Formula & Case & Method & Mean bond length from In to F [Å] & Mean bond length from In to water [Å] & Number of hydrogen bonds donated to the outer waters & Number of hydrogen bonds accepted from the outer waters \\
\hline
[InF3(H2O)3](aq) & octahedral coordination, spin singlet & B3LYP-D4/C-PCM with 12 explicit outer waters & 2.114 & 2.195 & 6 & 6 \\
[InF5(H2O)]²⁻ in aqueous solution & octahedral coordination, spin singlet & B3LYP-D4/C-PCM with 12 explicit outer waters & 2.110 & 2.221 & 2 & 9 \\
aqueous [InF(H2O)5]²⁺ ion & octahedral coordination, spin singlet & B3LYP-D4/C-PCM with 12 explicit outer waters & 2.098 & 2.205 & 10 & 3 \\